a Ni(111) contact to single-layer PtTe2 was studied in r²SCAN+rVV10, where its unrelaxed work of separation W_sep equals 1.63 J/m², its interfacial spacing equals 2.29 angstrom, its WF of the contact equals 5.08 eV and its vacuum level change (sheet-covered minus bare surface) equals -0.361 eV.

Within r²SCAN+rVV10, the tetragonal Ni2B(101)/hexagonal WC(10-10) interface is found to have a separation work of 4.56 J/m², a minimum distance across the interface d_min of 1.65 angstrom and a ΔΦ (Ni2B relative to WC) of -0.511 eV.